Computed values

## V3Cr8Al (P3m1, No. 156)
HSE06 results
calculated band gap: 0.00 eV

## lithium azide (LiN3) (C2/m, No. 12)
HSE06 results
calculated band gap: 5.02 eV

## SrSn(AsO4)2 (P-3)
r2SCAN results
calculated band gap: 3.45 eV

## MgGeF6·6H2O (P2_1/c, No. 14)
HSE06 results
calculated band gap: 7.22 eV